## NiCuAl [Cm, no. 8], (010) surface plane, 4.1 Å thick layer
AM05 results
work function: 4.00 eV

## CoNiGeSi [P21, no. 4], (001) surface plane, 9.1 Å thick layer
GGA-PBEsol results
work function: 4.54 eV

## Ga3Al2AsSb4 [Imm2, no. 44], (100) surface plane, 4.3 Å thick layer
GGA-PBE results
remark: doubtful: it includes the strain energy of another functional's geometry
surface energy: 0.40 J/m²

## HfTiSSe3 [Pm, no. 6], sheet, 1 ML
PBE+D3(BJ) results
cleavage energy: 0.47 J/m²

## PbZnSSe [P3m1, no. 156], (11-20) surface plane, 3.9 Å thick layer
HSE results
remark: doubtful: the cells may differ in a second way, such as a distortion that only some of them made, so their differences needn't come from the stated change
ionization potential: 5.68 eV

## MgCdZn2O4 [Amm2, no. 38], (010) surface plane, 11.8 Å thick layer
MACE-MPA-0 (machine-learned potential) results
surface energy: 2.00 J/m²

## ordered PbTe0.5S0.5 [R-3m, no. 166], S-site O, 1 of 7 replaced
GGA-PBEsol results
calculated widest gap near the Fermi level: 0.450 eV
calculated gap between filled and empty levels: 0.450 eV

## SrCd2P2 [P-3m1, no. 164], (0001) surface plane, 14.6 Å thick layer
PW91 results
electron affinity: 3.41 eV

## GeBi2Sb2Te7 [P3m1], Pb substituting for Sb (site 2 of 2), 1 in 6
rev-vdW-DF2 results
lattice constant a: 4.339 Å
lattice constant c: 23.83 Å
mean distance from the doped site to its 6 nearest neighbours: 3.216 Å
change in volume per atom: 0.195 %

## TiTaAl4 [Amm2]
GGA-PBE results
density of states within about 0.4 eV of the Fermi level: 0.442 states/eV per atom

## MoPt2-type VPt2 [Immm], (001) surface, 8.4 Å film
GGA-PBE results
work function: 5.18 eV

## HfPdBi [I4mm, no. 107], (110) surface plane, 7.2 Å thick layer
rev-vdW-DF2 results
surface energy: 1.21 J/m²

## SrBi2O6 [P-31m, no. 162], O-site N, 1 of 18 replaced
r²SCAN results
remark: doubtful: it includes the strain energy of another functional's geometry
substitution energy: 4.42 eV

## GeSi2N4 [Pm, no. 6], neutral N vacancy (site 3 of 8), cell size N_atoms = 28
DFT-LDA results
calculated widest gap near the Fermi level: 1.069 eV
calculated gap between filled and empty levels: 0.000 eV

## ScGaO3 [C2/m, no. 12]
MACE-MPA-0 (machine-learned potential) results
elastic Debye temperature: 565.7 K

## Ti3N2 [R-3c]
GGA-PBEsol results
density of states within about 0.4 eV of the Fermi level: 0.495 states/eV per atom

## diamond-cubic Ge
GGA-PBE results
bulk modulus: 62 GPa
lab value: bulk modulus 77 GPa (experimental reference value)

## wurtzite CdS [P63mc, no. 186], (11-20) surface plane, 4.2 Å thick layer
GGA-PBE results
mean distance to the nearest neighbour: 2.474 Å
distance between the film's outermost nuclei: 2.409 Å
shortest distance between two atoms: 2.474 Å

## AcN [P63mc, no. 186]
LAK results
density of states within about 0.4 eV of the Fermi level: 0.032 states/eV per atom

## matlockite-type SrFCl, F-site O, dopant: O, 12.5%
WC results
net spin moment of the cell: 1 μB
largest spin moment on one atom: 0.753 μB

## ordered GaTe0.5Se0.5, sheet
GGA-PBE results
mean in-plane Young's modulus of the sheet: 58.39 N/m

## Ru2Cu3Al5 [P4/mmm, no. 123], Al-site Zn (next to 6 Al and 8 Ru), 1 of 20 replaced
DFT-LDA results
density of states within about 0.4 eV of the Fermi level: 0.369 states/eV per atom

## ordered Hf0.5Zr0.5O2 [P-4m2, no. 115], O-site N (next to 2 Hf), 1 of 16 replaced
SevenNet-0 (machine-learned potential) results
substitution energy: 5.12 eV

## In3AsP2 [Cc, no. 9]
PET-OMat-S (machine-learned potential) results
volume: 27.5 Å³ per atom

## η-AuSn4 [Ccce, no. 68], Au-site Pt, dopant: Pt, 25%
r²SCAN results
density of states within about 0.4 eV of the Fermi level: 0.374 states/eV per atom

## SiO2 [Cc, no. 9]
HSE06@PBE results
calculated band gap: 7.53 eV
lab value: SiO2 (quartz, P3121): band gap 9.3 eV (single crystal, 298 K, indirect)

## PtSeTe [Cm, no. 8]
GGA-PBEsol results
lattice constant a: 12.05 Å
lattice constant b: 3.909 Å
lattice constant c: 8.478 Å

## BP [P63/mmc, no. 194], sheet, 5-layer
r²SCAN results
ionization potential: 5.34 eV

## W4S7Se [P3m1], Cl substituting for S (site 7 of 7), 1 in 21
rev-vdW-DF2 results
substitution energy: 1.57 eV

## TaMoC2 [Imm2, no. 44], (100) surface plane, 7.4 Å thick layer
r²SCAN results
density of states within about 0.2 eV of the Fermi level: 0.675 states/eV per atom

## ordered Sn0.25Si0.75O2 [C2, no. 5]
GGA-PBEsol results
bulk modulus: 11 GPa

## Pb2SnSe3 [P-3m1, no. 164]
vdW-DF-cx results
remark: doubtful: it includes the strain energy of another functional's geometry
formation energy: -0.54 eV per atom